Calculated properties

pristine anatase TiO2(101), reaction SiCl3* → SiCl2* + Cl* (further dissociation; following Si2Cl6 → SiCl3* + SiCl3*; the grafted Si is bonded to one O of the surface; SiCl3 = trichlorosilyl), 1.16 nm² supercell
functional: r2SCAN+rVV10
remark: other bonds change too
Cl-Ti bond length of the newly formed bond in the product: 2.26 angstrom
Si-O bond length of the newly formed bond in the product: 1.64 angstrom